Calculated properties

Crystal & Symmetry & Theory & Result \\
\hline
Cs2Ge3I8 & C2/m & r2SCAN+rVV10 & minimum Ge–I interatomic distance 2.91 Å; minimum Cs–I interatomic distance 3.75 Å \\
PbLiRb2I5 & Cmc2_1, no. 36 & r2SCAN+rVV10 & occupation n_4p per Rb atom 6.0; occupied Rb 4p band centre relative to the VBM -9.76 eV; occupation n_6s per Pb atom 2.0; occupied Pb 6s band centre relative to the VBM -6.79 eV; occupation n_6p per Pb atom 1.6; occupation n_5p per I atom 5.5 \\
Hf2MoNi & Fm-3m & r2SCAN & plasma frequency 3.62 eV; root mean square (RMS) electron velocity on the Fermi surface 4.27 ×10⁵ m/s; product of electrical resistivity ρ and carrier mean free path λ 16.9 ×10⁻¹⁶ Ω m² \\
CoSmB5O10 & P2_1/c, no. 14 & r2SCAN+U & K/μ 2.15; longitudinal sound velocity v_L 7.65 km s⁻¹; transverse elastic wave velocity v_t 4.10 km s⁻¹; average elastic wave velocity v_m 4.58 km s⁻¹; Debye temperature T_D 654 K; glass limit of κ_lat 2.0 W/mK \\
NaHI2O6 & C2/c & r2SCAN & hull distance 74 meV/atom; cohesive energy 2.94 eV per atom; mass density 3.81 g/cm3; DFT+SOC formation energy -0.635 eV per atom \\
Ruddlesden-Popper ZrBa2O4 & - & r2SCAN & effective mass of electrons in the (001) plane 0.38 m_0 \\
Ni4CoBa2Ge4 & C2/m, no. 12 & r2SCAN & occupation n_5p per Ba atom 6.0; E_F-referenced center of mass of the occupied Ba 5p partial DOS -13.78 eV; occupation n_3d per Co atom 7.7; E_F-referenced center of mass of the occupied Co 3d partial DOS -2.46 eV; occupation n_3d per Ni atom 8.9; E_F-referenced center of mass of the occupied Ni 3d partial DOS -2.08 eV \\
MnCrNbTi & F-43m, no. 216 & r2SCAN & shear modulus 68.4 GPa; Young's modulus of elasticity 179 GPa; Poisson's coefficient ν 0.31; mass density 7.19 g/cm3; bulk modulus −V(∂P/∂V) 156 GPa; universal anisotropy index A^U 0.37 \\
Cu2Pd5Si & Pbam, no. 55 & r2SCAN & occupation n_4d per Pd atom 9.4; E_F-referenced center of mass of the occupied Pd 4d partial DOS -3.08 eV; occupation n_3d per Cu atom 9.8; E_F-referenced center of mass of the occupied Cu 3d partial DOS -2.17 eV; occupation n_3p per Si atom 2.6; E_F-referenced center of mass of the occupied Si 3p partial DOS -4.77 eV \\
CuPdCa2 & Fm-3m, no. 225 & r2SCAN & volume per atom 21.8 A^3/atom \\
Zn2PtBa & R-3m, no. 166 & r2SCAN & width of the hyperbolic region 0.00 eV; mean imaginary dielectric constant ε₂ due to interband transitions at wavelengths of 800 to 2500 nm 26 \\
SnLi4Se4 & Pnma, no. 62 & HSE06 & theoretical smallest direct band-gap energy E_g,dir 2.69 eV; theoretical energy gap including spin-orbit interaction 2.52 eV; theoretical smallest direct gap including spin–orbit coupling (SOC) 2.58 eV \\